First-principles data

We ran r2SCAN on Pb2Zn2STe2Se (space group Pm) (remark: doubtful) and found that its hole mass (harmonic mean over directions) is 0.739 m_e. When ScZr2N3 (space group P-3m1) is calculated with PBEsol, the volume is 11.6 Å³/atom. When AlB2-type ScZn2 (-3% equibiaxial strain in (0001)) is calculated with HSE06, the density of states within about 0.2 eV of the Fermi level is 0.468 states/eV per atom, the mean Fermi velocity is 6.319 10⁵ m/s, the energy relative to the unstrained cell is 23.01 meV/atom and the mean in-plane stress, positive in tension is -7.130 GPa. We ran r2SCAN on CdSn4SeTe4 (space group I4mm) and found that its lowest optical phonon at the zone centre (negative if imaginary) is -74.59 cm⁻¹. When Ti2SSeTe2 (space group C2) (on the lattice of Sn2SSeTe2) is calculated with PBEsol+DMFT, the calculated band gap is 0.25 eV. When CuNiSi4 (space group R-3m) is calculated with HISS, the calculated band gap is 0.00 eV. When TiMoNbIr (space group F-43m) is calculated with HSE06 (remark: doubtful: it includes the strain energy of another functional's geometry), the formation energy is -0.39 eV/atom. When Ba2H3Br (space group P-3m1) (using the Ba2H3I cell parameters) is calculated with PBEsol, the static dielectric constant is 12.9. We ran HSE06 on Sc3RuLiAg (space group I4/mmm) and found that its bulk modulus is 74 GPa. We ran BEEF-vdW on NiPtAl2 (space group P4/mmm) and found that its density of states within about 0.2 eV of the Fermi level is 0.415 states/eV per atom and its mean Fermi velocity is 6.728 10⁵ m/s. When PbGe3O8 (space group Cmmm) is calculated with HLE17, the hole mass (harmonic mean over directions) is 1.857 m_e. When H2InCl5 (space group P1) is calculated with r2SCAN+D3(BJ)-ATM, the hole mass (harmonic mean over directions) is 1.975 m_e.